First-principles data

[Boltzmann equation in PET-MAD, on a structure that the potential relaxed and DFT didn't, with Si's mass set to 74] Ag2ZnSiSe4 (space group I-4, no. 82), temperature: 300, grain: 20, mass of: Si, mass: 74.0: direction-averaged κ_L (20 nm grains, 300 K, MLIP phonon BTE, one element's mass altered) = 0.43 W/mK